Calculated properties

HSE06 predicts that H_i in a supercell of m-ZrO2(010) between TiN(001) electrode slabs with an added 5.5 O per nm² (in monoclinic ZrO2, 10.9 Å from the outermost electrode plane at interface 1, 9.2×10¹³ cm⁻²) (remark: one site in one model) has a charge state at the electrode Fermi level of 1 e, a defect-induced gain in Bader electrons of the electrode of 0.39, a d_min of the H atom (bond to O) of 0.970 angstrom and a charge state of the H atom by Bader charge partitioning of 0.60 e.
HSE06 predicts that O interstitial in an electrode/dielectric/electrode stack of (010)-oriented monoclinic HfO2 between TiN(001) (in monoclinic HfO2, 6.4 Å from the outermost electrode plane at interface 1, 9.4×10¹³ cm⁻²) (remark: one site in one model; the defect moves or rebonds away from this site; includes another atom's leaving its site) has a charge state at the electrode Fermi level of -2 e, a defect-induced gain in Bader electrons of the electrode of -0.99, a d_min of the O atom (bond to Hf) of 1.98 angstrom and a charge state of the O atom by Bader charge partitioning of -1.35 e.
LAK predicts that an O vacancy in a stack of orthorhombic Hf0.5Zr0.5O2 between W(001) electrodes with 6.0 more O per nm² (6.5 Å from the surface atomic plane of the electrode at interface 2, on an orthorhombic Hf0.5Zr0.5O2 site coordinated to 1 Hf and 2 Zr, areal concentration 7.5×10¹³ cm⁻²) (remark: one site in one model) has a charge state at the electrode Fermi level of 2 e and a defect-induced gain in Bader electrons of the electrode of 0.85.
r2SCAN predicts that C_O in Mo(110)/m-HfO2(010)/Mo(110) (O excess of 5.6 nm⁻²) (in monoclinic HfO2, 10.0 Å from the outermost electrode layer at interface 1, site with 3 Hf nearest neighbours, areal density 9.4×10¹³ cm⁻²) (remark: one site in one model) has a charge state at the electrode Fermi level of -2 e, a defect-induced gain in Bader electrons of the electrode of -0.75, a charge state of the C atom by Bader charge partitioning of -1.80 e and a d_min of the C atom (bond to Hf) of 2 angstrom.